Relaxed structures from a DFT study of a Si dangling bond (backed by three O) near the interface of SiO2 on Si(001) (model 4)

They can include metastable forms and reference structures, such as a clean host or a free molecule. Learned potentials proposed many of the starting structures, and made any amorphous part.

A reaction's end (FH6O109Si165, net moment 1 μB), relaxed in r2SCAN:
281
Lattice="11.5491 0 0 0 11.5491 0 0.6552 -0.0234 34.7783" pbc="T T T"
Si 10.498 0.018 0.22
O 7.765 7.351 0.25
Si 6.175 11.216 0.358
O 9.929 1.507 0.518
Si 6.211 7.729 0.537
Si 1.317 0.01 0.766
Si 1.33 3.958 0.788
O 6.249 1.206 0.888
Si 10.488 4.209 0.923
Si 1.495 7.697 1.046
Si 10.65 7.718 1.049
O 5.551 6.351 1.08
O 9.704 10.761 1.383
O 5.91 3.778 1.659
Si 1.871 1.956 2.012
Si 9.826 2.27 2.002
Si 6.005 9.555 2.018
Si 1.946 9.701 2.147
Si 5.98 2.204 2.162
Si 1.992 5.729 2.223
Si 5.853 5.302 2.288
Si 9.953 5.922 2.345
Si 9.885 9.453 2.357
Si 3.914 1.886 3.324
Si 4.006 9.603 3.344
Si 7.931 1.952 3.438
Si 0.087 1.925 3.524
Si 7.88 5.729 3.475
Si 7.847 9.512 3.51
Si 3.928 5.637 3.573
Si 0.206 9.635 3.725
Si 0.22 5.758 3.756
Si 4 11.524 4.747
Si 3.982 7.674 4.785
Si 7.892 11.525 4.78
Si 3.926 3.709 4.877
Si 7.91 3.821 4.873
Si 7.816 7.621 4.887
Si 0.158 0.046 4.958
Si 0.145 3.781 4.977
Si 0.201 7.697 5.039
Si 5.935 11.542 6.134
Si 5.918 3.79 6.172
Si 5.88 7.66 6.204
Si 2.13 11.539 6.234
Si 2.075 3.759 6.307
Si 9.768 3.813 6.301
Si 2.152 7.684 6.299
Si 9.749 7.662 6.262
Si 9.752 11.529 6.25
Si 5.898 5.72 7.55
Si 5.915 9.611 7.535
Si 5.936 1.887 7.561
Si 9.756 1.884 7.636
Si 2.11 5.725 7.615
Si 9.771 5.747 7.625
Si 2.115 9.621 7.627
Si 9.758 9.592 7.601
Si 2.105 1.864 7.663
Si 7.821 5.741 8.931
Si 7.823 9.587 8.933
Si 4.044 1.9 8.981
Si 7.829 1.894 8.973
Si 11.697 1.871 8.98
Si 4.024 5.72 8.974
Si 11.713 5.737 8.956
Si 4.04 9.613 8.981
Si 11.698 9.584 8.953
Si 7.838 3.841 10.315
Si 11.703 3.817 10.325
Si 11.711 7.649 10.319
Si 4.031 7.652 10.321
Si 7.832 7.656 10.3
Si 4.035 11.538 10.345
Si 7.829 11.498 10.299
Si 11.675 11.499 10.329
Si 4.035 3.818 10.358
Si 2.081 3.811 11.686
Si 5.96 3.841 11.725
Si 9.763 3.849 11.678
Si 2.095 7.627 11.673
Si 5.944 7.642 11.706
Si 9.764 7.652 11.66
Si 2.071 11.499 11.652
Si 5.956 11.529 11.708
Si 9.733 11.516 11.673
Si 2.047 1.869 13.007
Si 9.7 1.918 13.013
Si 2.094 9.565 12.993
Si 5.918 9.584 13.026
Si 9.763 9.577 13.006
Si 6.014 1.915 13.064
Si 2.095 5.717 13.083
Si 5.969 5.741 13.129
Si 9.772 5.759 13.082
Si 4.03 1.806 14.273
Si 11.617 1.897 14.322
Si 11.717 9.593 14.323
Si 11.702 5.769 14.445
Si 3.991 9.507 14.378
Si 7.841 9.615 14.359
Si 7.889 2.001 14.548
Si 4.023 5.692 14.468
Si 7.892 5.775 14.535
Si 3.978 3.655 15.675
Si 11.607 3.787 15.726
Si 4.051 11.453 15.658
Si 7.921 11.514 15.729
Si 11.694 11.522 15.656
Si 3.984 7.63 15.82
Si 11.703 7.744 15.77
Si 7.825 7.77 15.8
Si 7.995 3.938 16.065
Si 2.103 0.289 16.881
Si 2.019 3.365 16.855
Si 5.982 0.044 17.006
Si 9.767 8.136 17.065
Si 9.838 11.263 17.067
O 6.782 4 17.202
Si 5.913 7.603 17.169
Si 2.042 7.71 17.17
O 2.044 1.831 17.436
Si 5.431 3.111 17.422
Si 9.947 3.957 17.41
O 5.937 1.579 17.531
O 9.824 9.698 17.564
H 5.946 6.26 17.803
O 2.007 4.33 18.155
O 2.149 10.897 18.195
O 6.071 10.642 18.34
O 9.911 0.711 18.366
O 9.724 7.197 18.401
Si 1.858 5.877 18.588
O 4.645 3.316 18.831
Si 2.434 9.422 18.791
Si 5.589 9.178 18.869
Si 9.834 2.217 18.991
Si 10.332 5.79 18.95
O 0.371 5.983 19.235
O 3.999 9.255 19.171
O 3.086 6.109 19.602
O 8.419 2.367 19.779
O 11.009 2.48 20.097
O 1.641 9.463 20.206
O 6.309 8.818 20.287
F 10.147 9.65 20.282
Si 4.577 2.798 20.369
O 9.659 5.557 20.411
O 5.429 6.363 20.693
O 0.903 0.459 20.792
O 3.604 1.577 20.822
O 6.027 2.245 20.771
Si 3.966 5.71 20.88
Si 7.559 2.423 21.141
O 4.12 4.127 21.17
Si 6.309 7.568 21.323
Si 11.695 1.761 21.374
H 1.068 7.188 21.363
Si 1.38 10.566 21.367
O 7.813 7.066 21.531
Si 9.281 6.442 21.718
Si 10.345 9.267 21.799
O 7.712 3.835 21.928
O 10.319 7.661 21.947
O 3.178 6.346 22.12
O 8.027 1.284 22.198
O 1.013 2.84 22.236
O 2.733 10.942 22.181
Si 3.625 0.765 22.268
O 11.761 9.891 22.285
O 10.619 1.146 22.402
H 4.985 0.376 22.633
O 9.086 9.91 22.575
O 5.671 7.951 22.759
O 9.321 5.498 23.043
Si 9.278 1.405 23.235
Si 8.427 4.181 23.34
O 3.04 1.768 23.416
Si 1.918 2.921 23.601
Si 2.873 5.972 23.645
O 9.304 2.912 23.837
O 2.57 4.393 23.806
O 1.575 6.856 24.064
Si 8.73 10.282 24.105
Si 5.396 7.54 24.295
O 9.158 0.278 24.381
O 7.147 10.171 24.354
O 7.322 4.462 24.489
O 4.213 6.439 24.456
O 1.038 2.63 24.94
O 6.763 6.954 24.964
O 9.547 9.239 25.015
O 5.032 8.874 25.142
Si 0.917 7.065 25.515
Si 6.105 10.015 25.577
Si 7.236 5.573 25.65
O 11.167 6.108 25.725
O 11.961 8.583 25.83
O 5.2 2.422 25.922
O 5.293 11.375 25.869
H 5.447 3.3 26.234
Si 10.465 9.041 26.322
O 8.654 5.661 26.401
Si 0.927 2.305 26.518
O 2.096 6.571 26.507
Si 5.492 1.123 26.821
O 11.258 1.284 26.793
O 6.131 5.13 26.768
Si 10.056 6.245 26.909
O 6.985 9.56 26.879
O 2.279 1.582 27.015
O 9.885 7.827 27.235
O 10.392 10.395 27.157
O 7.004 1.067 27.389
O 0.712 3.629 27.423
Si 10.647 0.254 27.875
O 2.693 10.692 27.93
Si 2.594 6.593 28.033
O 4.521 1.031 28.137
Si 5.725 5.927 28.133
O 4.133 6.125 28.148
Si 2.935 0.73 28.207
O 10.584 5.463 28.222
O 6.566 7.308 28.225
O 4.863 9.243 28.235
Si 6.439 8.924 28.264
O 9.333 0.942 28.488
O 2.458 8.117 28.534
Si 11.918 4.634 28.642
Si 7.809 1.35 28.75
Si 3.35 9.441 28.707
O 1.635 5.622 28.89
O 7.632 2.919 29.115
O 11.624 11.453 29.108
O 6.184 5.089 29.419
O 7.223 9.534 29.535
O 2.289 1.103 29.665
O 7.233 0.537 30.017
O 11.646 3.889 30.037
Si 6.737 3.765 30.15
Si 0.938 0.459 30.346
O 3.432 9.763 30.271
O 5.444 2.961 30.717
Si 7.298 10.638 30.729
H 7.089 6.853 30.755
O 11.592 1.539 31.138
O 7.653 4.229 31.402
O 1.317 10.806 31.369
Si 11.648 3.122 31.454
O 6.89 7.465 31.468
Si 2.537 9.77 31.6
O 8.67 10.589 31.602
O 6.029 10.513 31.72
O 2.008 8.287 32
Si 5.001 2.603 32.241
O 4.355 7.105 32.217
O 4.515 1.079 32.321
O 1.431 3.306 32.329
O 10.425 3.636 32.367
Si 5.907 7.01 32.662
O 3.584 10.231 32.737
Si 4.932 11.117 32.737
O 3.897 3.644 32.773
O 2.195 5.722 32.786
Si 2.868 7.189 32.843
Si 7.174 4.206 32.965
O 9.536 8.732 33.147
Si 9.212 10.316 33.108
O 6.303 2.856 33.183
Si 2.444 4.17 33.232
O 6.238 5.506 33.167
O 10.046 6.116 33.266
O 10.599 11.079 33.528
Si 10.002 4.52 33.666
O 6.144 8.042 33.895
O 8.435 4.175 33.954
Si 9.776 7.475 34.131
O 8.085 10.801 34.175
O 5.476 11.109 34.25
H 2.736 0.067 34.29
O 2.929 7.666 34.38

A reaction's end (FH6O109Si165, net moment 1 μB), relaxed in r2SCAN:
281
Lattice="11.5491 0 0 0 11.5491 0 0.6552 -0.0234 34.7783" pbc="T T T"
Si 10.502 0.019 0.22
O 7.769 7.351 0.254
Si 6.178 11.216 0.36
O 9.933 1.508 0.52
Si 6.215 7.729 0.539
Si 1.321 0.01 0.769
Si 1.334 3.958 0.792
O 6.249 1.206 0.889
Si 10.492 4.21 0.925
O 5.553 6.352 1.082
Si 1.5 7.697 1.051
Si 10.655 7.719 1.053
O 9.709 10.762 1.384
O 5.913 3.779 1.661
Si 1.875 1.957 2.016
Si 9.83 2.272 2.005
Si 6.008 9.556 2.02
Si 5.983 2.205 2.163
Si 1.996 5.729 2.228
Si 1.95 9.702 2.151
Si 5.856 5.304 2.29
Si 9.957 5.922 2.349
Si 9.889 9.455 2.36
Si 3.918 1.889 3.328
Si 4.01 9.605 3.347
Si 7.934 1.953 3.439
Si 0.091 1.927 3.528
Si 7.884 5.731 3.477
Si 7.851 9.514 3.511
Si 3.933 5.639 3.577
Si 0.21 9.638 3.728
Si 0.224 5.76 3.76
Si 3.986 7.677 4.789
Si 4.003 11.527 4.751
Si 7.896 11.528 4.782
Si 3.93 3.711 4.881
Si 7.913 3.823 4.875
Si 7.819 7.624 4.889
Si 0.162 0.05 4.962
Si 0.149 3.783 4.982
Si 0.205 7.7 5.042
Si 5.939 -0.003 6.137
Si 5.922 3.793 6.174
Si 5.884 7.663 6.207
Si 2.135 11.544 6.239
Si 2.079 3.763 6.312
Si 9.771 3.816 6.303
Si 2.156 7.687 6.304
Si 9.752 7.667 6.264
Si 9.754 11.533 6.253
Si 5.919 9.616 7.537
Si 5.94 1.891 7.564
Si 9.758 1.888 7.639
Si 2.114 5.728 7.622
Si 5.903 5.723 7.551
Si 9.774 5.752 7.625
Si 2.12 9.625 7.632
Si 9.76 9.596 7.604
Si 2.11 1.868 7.669
Si 7.825 5.746 8.933
Si 7.825 9.593 8.936
Si 4.05 1.906 8.987
Si 7.832 1.899 8.977
Si 11.698 1.876 8.984
Si 4.032 5.724 8.977
Si 11.713 5.742 8.957
Si 4.046 9.619 8.984
Si 11.701 9.589 8.956
Si 7.843 3.846 10.317
Si 11.701 3.823 10.328
Si 4.04 7.658 10.323
Si 7.835 7.661 10.302
Si 11.711 7.655 10.321
Si 7.831 11.503 10.303
Si 11.678 11.504 10.332
Si 4.042 -0.005 10.351
Si 4.043 3.825 10.366
Si 2.082 3.821 11.682
Si 5.971 3.851 11.735
Si 9.762 3.851 11.687
Si 2.1 7.632 11.668
Si 5.951 7.65 11.712
Si 9.766 7.657 11.663
Si 2.075 11.507 11.652
Si 5.963 11.538 11.719
Si 9.734 11.52 11.677
Si 2.048 1.881 13.001
Si 9.698 1.918 13.023
Si 2.102 9.567 12.986
Si 5.93 9.591 13.037
Si 9.765 9.582 13.011
Si 6.025 1.925 13.076
Si 2.098 5.726 13.08
Si 5.978 5.754 13.14
Si 9.77 5.765 13.085
Si 4.028 1.83 14.264
Si 11.622 1.897 14.321
Si 11.726 9.591 14.313
Si 11.703 5.772 14.44
Si 3.994 9.515 14.375
Si 7.851 9.627 14.378
Si 4.024 5.702 14.468
Si 7.896 2.001 14.574
Si 7.9 5.794 14.552
Si 4.049 11.475 15.631
Si 11.708 11.515 15.644
Si 3.975 3.671 15.681
Si 11.611 3.79 15.718
Si 3.984 7.638 15.818
Si 11.7 7.746 15.765
Si 7.838 7.791 15.832
Si 7.922 11.512 15.772
Si 8.003 3.953 16.076
Si 2.115 0.288 16.876
Si 2.015 3.365 16.859
Si 5.95 0.052 17.011
Si 9.791 8.165 17.094
Si 9.87 11.28 17.073
O 6.788 4.009 17.212
Si 5.908 7.612 17.177
Si 2.036 7.7 17.161
O 2.045 1.829 17.434
Si 5.433 3.126 17.422
Si 9.965 3.996 17.409
O 5.929 1.591 17.525
O 9.89 9.723 17.63
H 5.944 6.266 17.803
O 1.966 4.324 18.165
O 2.198 10.89 18.186
O 10.036 0.778 18.32
O 5.923 10.651 18.336
O 9.772 7.241 18.442
Si 1.863 5.875 18.597
O 4.639 3.332 18.827
Si 2.416 9.403 18.785
Si 5.544 9.169 18.882
Si 9.864 2.255 18.985
Si 10.366 5.813 18.965
O 3.957 9.176 19.224
O 0.4 6.012 19.297
O 3.129 6.092 19.566
O 8.443 2.362 19.767
F 8.272 10.828 19.801
H 9.027 10.31 20.001
O 11.027 2.523 20.103
O 1.572 9.458 20.175
O 6.287 8.799 20.282
Si 4.582 2.8 20.362
O 9.649 5.54 20.397
O 6.037 2.244 20.744
O 5.437 6.341 20.736
O 0.885 0.463 20.769
O 3.61 1.576 20.807
Si 3.963 5.702 20.878
Si 7.57 2.406 21.122
O 4.118 4.119 21.176
Si 6.315 7.564 21.328
Si 1.365 10.57 21.341
Si 11.697 1.772 21.369
O 7.832 7.084 21.525
Si 9.289 6.428 21.707
Si 10.35 9.239 21.771
O 7.721 3.82 21.915
O 10.375 7.619 21.91
O 3.111 6.338 22.079
O 2.728 10.937 22.139
Si 3.628 0.755 22.246
O 8.022 1.276 22.195
O 1.023 2.833 22.239
O 11.758 9.895 22.279
O 10.614 1.151 22.386
H 4.985 0.354 22.611
O 9.082 9.841 22.587
O 5.684 7.965 22.761
O 9.319 5.489 23.035
Si 9.275 1.396 23.225
Si 8.424 4.168 23.33
O 3.05 1.754 23.403
Si 1.932 2.911 23.599
Si 2.85 5.971 23.617
O 9.299 2.9 23.838
O 2.574 4.388 23.799
O 1.551 6.846 24.05
Si 8.726 10.262 24.108
Si 5.387 7.541 24.288
O 9.169 0.257 24.361
O 4.196 6.446 24.412
O 7.142 10.17 24.358
O 7.319 4.456 24.477
O 1.057 2.617 24.941
O 6.747 6.944 24.962
O 9.531 9.227 25.036
O 5.026 8.869 25.145
Si 0.911 7.056 25.51
Si 7.23 5.563 25.643
Si 6.1 10.009 25.581
O 11.165 6.096 25.731
O 11.953 8.574 25.828
O 5.196 2.416 25.928
O 5.289 11.369 25.876
H 5.445 3.294 26.238
Si 10.461 9.029 26.334
O 8.648 5.658 26.392
Si 0.936 2.293 26.517
O 2.102 6.57 26.491
Si 5.493 1.117 26.826
O 11.272 1.263 26.784
O 6.128 5.118 26.763
Si 10.051 6.232 26.911
O 6.981 9.551 26.881
O 2.29 1.581 27.024
O 9.888 7.812 27.247
O 10.395 10.382 27.172
O 7.009 1.063 27.385
O 0.706 3.615 27.42
Si 10.655 0.247 27.876
O 2.695 10.688 27.935
Si 2.592 6.588 28.02
O 4.529 1.024 28.146
Si 5.722 5.918 28.128
O 4.13 6.118 28.14
Si 2.942 0.725 28.216
O 10.571 5.441 28.222
O 6.564 7.298 28.224
O 4.863 9.234 28.24
Si 6.438 8.914 28.265
O 9.341 0.945 28.48
O 2.455 8.111 28.525
Si 11.914 4.623 28.636
Si 7.815 1.346 28.746
Si 3.349 9.433 28.708
O 1.628 5.619 28.872
O 7.635 2.913 29.116
O 11.628 11.453 29.113
O 6.178 5.079 29.415
O 7.224 9.524 29.536
O 2.296 1.097 29.674
O 7.242 0.528 30.011
O 11.656 3.883 30.037
Si 6.737 3.76 30.149
O 3.429 9.749 30.273
Si 0.942 0.457 30.352
O 5.447 2.953 30.718
Si 7.301 10.632 30.728
H 7.091 6.852 30.756
O 11.597 1.536 31.145
O 7.653 4.229 31.4
O 1.318 10.802 31.374
Si 11.654 3.12 31.456
O 6.892 7.463 31.469
Si 2.538 9.765 31.604
O 8.673 10.584 31.603
O 6.031 10.512 31.717
O 2.008 8.284 32.009
Si 5.005 2.6 32.243
O 4.358 7.104 32.221
O 4.517 1.076 32.325
O 1.437 3.304 32.333
O 10.431 3.639 32.367
Si 5.91 7.009 32.664
O 3.588 10.227 32.738
Si 4.935 11.114 32.738
O 3.902 3.643 32.776
O 2.199 5.719 32.791
Si 2.871 7.187 32.85
Si 7.178 4.205 32.964
Si 9.215 10.316 33.11
O 6.308 2.854 33.183
Si 2.45 4.168 33.236
O 6.241 5.505 33.169
O 9.54 8.732 33.151
O 10.051 6.118 33.269
O 10.601 11.081 33.529
Si 10.007 4.52 33.667
O 6.15 8.041 33.896
O 8.44 4.175 33.951
Si 9.781 7.475 34.136
O 8.088 10.803 34.176
O 5.48 11.106 34.25
H 2.741 0.066 34.293
O 2.936 7.663 34.386

A reaction's end (FH6O109Si165, net moment 1 μB), relaxed in r2SCAN:
281
Lattice="11.5491 0 0 0 11.5491 0 0.6552 -0.0234 34.7783" pbc="T T T"
Si 10.499 0.017 0.222
O 7.766 7.349 0.251
Si 6.175 11.216 0.358
O 9.93 1.507 0.519
Si 6.212 7.728 0.538
Si 1.318 0.008 0.769
Si 1.332 3.957 0.791
O 6.248 1.206 0.889
Si 10.489 4.208 0.924
Si 1.495 7.697 1.049
O 5.55 6.35 1.08
Si 10.65 7.718 1.053
O 9.705 10.761 1.385
O 5.909 3.777 1.66
Si 1.871 1.955 2.014
Si 9.826 2.27 2.004
Si 6.004 9.555 2.018
Si 5.979 2.203 2.163
Si 1.992 5.728 2.226
Si 1.945 9.699 2.152
Si 5.852 5.302 2.289
Si 9.953 5.92 2.347
Si 9.884 9.453 2.36
Si 3.914 1.885 3.327
Si 4.006 9.602 3.346
Si 7.931 1.951 3.439
Si 0.087 1.924 3.526
Si 7.88 5.728 3.476
Si 7.846 9.511 3.511
Si 3.928 5.636 3.575
Si 0.205 9.634 3.728
Si 0.219 5.757 3.759
Si 3.999 11.523 4.75
Si 3.982 7.673 4.788
Si 7.891 11.524 4.782
Si 3.925 3.708 4.879
Si 7.909 3.82 4.875
Si 7.815 7.62 4.889
Si 0.156 0.045 4.961
Si 0.144 3.78 4.98
Si 0.2 7.695 5.042
Si 5.934 11.541 6.137
Si 5.917 3.789 6.174
Si 5.879 7.658 6.207
Si 2.129 11.537 6.236
Si 2.074 3.757 6.31
Si 9.767 3.811 6.303
Si 2.151 7.682 6.302
Si 9.747 7.661 6.265
Si 9.75 11.528 6.253
Si 5.914 9.61 7.537
Si 5.935 1.885 7.564
Si 9.753 1.882 7.639
Si 2.109 5.723 7.618
Si 5.897 5.718 7.552
Si 9.769 5.745 7.627
Si 2.115 9.619 7.63
Si 9.756 9.59 7.604
Si 2.104 1.862 7.665
Si 7.82 5.739 8.934
Si 7.821 9.585 8.936
Si 4.043 1.898 8.984
Si 7.827 1.892 8.976
Si 11.695 1.868 8.982
Si 4.023 5.717 8.976
Si 11.711 5.735 8.957
Si 4.04 9.611 8.984
Si 11.697 9.582 8.956
Si 7.837 3.838 10.318
Si 11.7 3.815 10.326
Si 11.709 7.647 10.322
Si 4.03 7.65 10.324
Si 7.83 7.654 10.303
Si 4.035 11.536 10.349
Si 7.826 11.496 10.303
Si 11.674 11.497 10.332
Si 4.034 3.816 10.362
Si 2.078 3.809 11.686
Si 5.958 3.838 11.729
Si 9.762 3.845 11.681
Si 2.094 7.625 11.674
Si 5.942 7.639 11.711
Si 9.763 7.649 11.663
Si 2.07 11.497 11.654
Si 5.955 11.528 11.715
Si 9.73 11.513 11.675
Si 2.045 1.868 13.009
Si 9.699 1.913 13.016
Si 2.092 9.562 12.994
Si 5.918 9.581 13.031
Si 9.761 9.575 13.01
Si 6.013 1.914 13.072
Si 2.093 5.714 13.083
Si 5.968 5.738 13.135
Si 9.771 5.755 13.084
Si 4.025 1.807 14.278
Si 11.617 1.891 14.325
Si 11.715 9.592 14.324
Si 11.701 5.766 14.445
Si 3.988 9.505 14.38
Si 7.84 9.611 14.365
Si 4.019 5.688 14.47
Si 7.893 5.771 14.54
Si 7.892 2.001 14.554
Si 3.976 3.655 15.685
Si 11.611 3.782 15.724
Si 4.042 11.453 15.658
Si 7.917 11.512 15.733
Si 11.693 11.517 15.663
Si 3.977 7.625 15.819
Si 11.698 7.742 15.769
Si 7.827 7.765 15.807
Si 8.005 3.937 16.074
Si 2.1 0.281 16.894
Si 2.016 3.36 16.865
Si 5.973 0.042 17.002
Si 9.769 8.134 17.074
Si 9.834 11.262 17.069
O 6.79 3.989 17.211
Si 5.908 7.588 17.164
Si 2.035 7.706 17.169
O 2.042 1.825 17.446
Si 5.434 3.109 17.427
Si 9.964 3.966 17.417
O 5.927 1.572 17.54
O 9.821 9.698 17.571
H 5.939 6.244 17.796
O 1.976 4.325 18.166
O 2.15 10.888 18.209
O 6.049 10.626 18.324
O 9.913 0.719 18.36
O 9.747 7.199 18.412
Si 1.861 5.878 18.593
O 4.644 3.324 18.833
Si 2.433 9.409 18.8
Si 5.584 9.161 18.859
Si 9.845 2.222 18.992
Si 10.36 5.796 18.968
O 3.998 9.233 19.175
O 0.395 6.008 19.289
O 3.127 6.107 19.562
O 8.438 2.384 19.792
O 11.033 2.47 20.087
H 7.94 11.101 20.131
O 1.652 9.44 20.225
O 6.32 8.802 20.27
F 10.2 9.64 20.291
Si 4.58 2.809 20.372
O 9.663 5.547 20.415
O 5.438 6.355 20.725
O 0.915 0.442 20.798
O 3.616 1.582 20.824
O 6.036 2.268 20.77
Si 3.962 5.718 20.873
Si 7.567 2.435 21.147
O 4.112 4.136 21.172
Si 6.328 7.568 21.324
Si 11.705 1.747 21.369
Si 1.401 10.553 21.379
O 7.838 7.079 21.539
Si 9.303 6.44 21.721
Si 10.384 9.247 21.807
O 7.726 3.844 21.938
O 10.373 7.638 21.931
O 3.113 6.359 22.074
O 8.021 1.297 22.213
O 1.016 2.828 22.234
O 2.756 10.943 22.184
Si 3.64 0.771 22.27
O 11.791 9.878 22.308
O 10.614 1.137 22.385
H 5.003 0.39 22.636
O 9.114 9.878 22.579
O 5.687 7.976 22.751
O 9.338 5.502 23.052
Si 9.286 1.403 23.234
Si 8.446 4.182 23.348
O 3.052 1.777 23.416
Si 1.924 2.926 23.594
Si 2.848 5.989 23.61
O 9.325 2.91 23.839
O 2.561 4.407 23.784
O 1.554 6.866 24.049
Si 8.744 10.27 24.102
Si 5.392 7.548 24.279
O 7.159 10.165 24.346
O 9.172 0.268 24.372
O 4.199 6.455 24.404
O 7.344 4.457 24.5
O 1.05 2.639 24.939
O 6.75 6.946 24.951
O 9.549 9.231 25.026
O 5.035 8.877 25.136
Si 0.917 7.071 25.511
Si 6.114 10.014 25.569
Si 7.237 5.577 25.65
O 11.167 6.116 25.733
O 11.966 8.59 25.836
O 5.216 2.423 25.919
O 5.307 11.377 25.862
H 5.458 3.301 26.236
Si 10.471 9.046 26.332
O 8.65 5.686 26.406
Si 0.937 2.312 26.515
O 2.106 6.574 26.489
Si 5.504 1.123 26.817
O 11.27 1.286 26.784
O 6.132 5.132 26.767
Si 10.057 6.255 26.917
O 6.991 9.556 26.872
O 2.29 1.594 27.016
O 10.393 10.405 27.159
O 9.899 7.835 27.253
O 7.016 1.062 27.386
O 0.713 3.633 27.421
Si 10.656 0.264 27.872
O 2.698 10.7 27.926
Si 2.596 6.6 28.018
O 4.533 1.032 28.131
Si 5.726 5.931 28.131
O 4.133 6.129 28.142
Si 2.945 0.737 28.205
O 10.579 5.46 28.226
O 6.566 7.311 28.226
O 4.867 9.25 28.229
Si 6.442 8.928 28.259
O 9.346 0.96 28.486
O 2.459 8.124 28.515
Si 11.92 4.638 28.639
Si 7.818 1.356 28.747
Si 3.353 9.446 28.699
O 1.633 5.634 28.877
O 7.629 2.924 29.109
O 11.635 11.462 29.103
O 6.18 5.092 29.419
O 7.226 9.54 29.53
O 2.301 1.107 29.665
O 7.247 0.542 30.016
O 11.659 3.896 30.038
Si 6.736 3.768 30.148
Si 0.948 0.465 30.343
O 3.433 9.757 30.265
O 5.444 2.963 30.716
Si 7.303 10.642 30.727
H 7.085 6.862 30.751
O 11.6 1.544 31.135
O 7.655 4.231 31.398
O 1.322 10.809 31.364
Si 11.655 3.126 31.453
O 6.887 7.472 31.466
Si 2.54 9.77 31.595
O 8.673 10.588 31.602
O 6.032 10.521 31.714
O 2.009 8.289 32.001
Si 5.003 2.607 32.241
O 4.355 7.106 32.221
O 4.515 1.083 32.323
O 1.436 3.307 32.333
O 10.431 3.64 32.364
Si 5.908 7.013 32.662
O 3.588 10.233 32.731
Si 4.934 11.121 32.734
O 3.901 3.65 32.775
O 2.195 5.724 32.79
Si 2.868 7.192 32.846
Si 7.178 4.208 32.962
O 9.536 8.732 33.15
Si 9.214 10.316 33.109
O 6.306 2.859 33.181
Si 2.448 4.173 33.235
O 6.243 5.509 33.164
O 10.05 6.118 33.267
O 10.6 11.079 33.53
Si 10.006 4.521 33.665
O 6.146 8.043 33.896
O 8.439 4.175 33.95
Si 9.777 7.475 34.134
O 8.086 10.803 34.176
O 5.478 11.109 34.247
H 2.739 0.06 34.294
O 2.928 7.67 34.382
